Calculated properties

Task: estimate the r2SCAN+rVV10 result for a slab model of the orthorhombic Pca21 HfO2 (111) surface (free-standing, 5 cation layers) (polar axis c, with 3 HCl taken up on each face per 45 Å² cell) (remark: not checked against measurements; includes the effect of the field from its faces' net charge).
Answer: excess stress per surface in the direction of the 7.11 Å cell edge (positive values tensile) -1.64 N/m and excess shear stress per face along the 7.11 Å cell edge (absolute value) 0.95 N/m